Calculated properties

According to RPBE//rev-vdW-DF2, the Si₂H₆* → 2SiH₃* step on Si-terminated CoSi₂(111) + 9.9 Cl/nm² (1.12 nm² cell) (remark: the surface itself rearranges; the layer rearranges into a lower form than its reference; an adsorbed state may be short-lived; the layer has a lower arrangement that the search missed; the layer rearranges into a higher form than its reference, and a lower one may exist; may include a further rebuilding of the surface; no saddle, and the path may rise further) has a ΔE from the separately adsorbed products to the top of the proposed path of 2.36 eV.
According to HSE06, the (V_In + V_O) complex in cubic In₂O₃ (on the In site with 6 O neighbours at a mean 2.19 Å, net spin 1 μB at charge +2 and 0 μB at charge +1) (remark: one charge is never the lowest (negative U)) has a generalised configuration coordinate offset ΔQ between the +2 and +1 charge states of 3.42 amu^½ Å and a largest atomic displacement between the +2 and +1 charge states of 0.13 Å.